Simulation summary

rutile-type ZrO2, (001) slab, thickness t = 8.1 Å by PBEsol -> electron affinity (EA) 2.2 eV [measured: ZrO2 (phase not stated): electron affinity = 2.5 eV]
MgCd2Cl6 (#162), two-dimensional (2D) nanosheet, 3 layers thick by r2SCAN+D3(BJ) -> electron affinity (EA) 3.7 eV
Bi3SbS6, two-dimensional (2D) nanosheet by revTPSS (remark: doubtful) -> electron affinity (EA) 5.3 eV
SnGeSe2 (#11), two-dimensional (2D) nanosheet, 1L by rev-vdW-DF2 -> electron affinity (EA) 4.1 eV
ZrSSe (#8), two-dimensional (2D) nanosheet, 2 layers thick by LDA (remark: doubtful) -> electron affinity (EA) 5.7 eV
SnSe2, neutral Sn-on-Se antisite in a sheet, under +1.5% of biaxial strain in its plane, 36-atom cell by PBEsol (remark: doubtful) -> electron affinity (EA) 5.1 eV
Sn3S2Se4 (#8), two-dimensional (2D) nanosheet, 2 layers thick by optB86b-vdW (remark: doubtful) -> electron affinity (EA) 5.3 eV
PtTe2, sheet by HSE06@PBE -> electron affinity (EA) 3.9 eV
Cd3Se2Te (P3m1), (11-20) surface, 6.6 Å film by PBE -> electron affinity (EA) 3.9 eV
Cd2SnO4, (010) surface slab, thickness ≈ 10 Å, Mg substituted for the outermost Cd by HSE06@PBE -> electron affinity (EA) 5.0 eV
akimotoite (MgSiO3), (0001) slab, thickness t = 4.6 Å by PBEsol+D3 -> electron affinity (EA) 1.0 eV
monoclinic HfO2, (001) slab, thickness t = 7.8 Å by LAK -> electron affinity (EA) 2.9 eV [measured: HfO2 (phase not stated): electron affinity = 2.5 eV]
Li4NF (#88), (001) slab, thickness t = 4.9 Å by PBE -> electron affinity (EA) 1.7 eV
In8Se5S3, two-dimensional (2D) nanosheet by HSE03 -> electron affinity (EA) 4.3 eV
In2SeS (#186), two-dimensional (2D) nanosheet, 3 layers thick by PBE+D3(BJ) (remark: doubtful) -> electron affinity (EA) 4.6 eV
2H-WTe2, two-dimensional (2D) nanosheet, 1L by HSE06 -> electron affinity (EA) 3.5 eV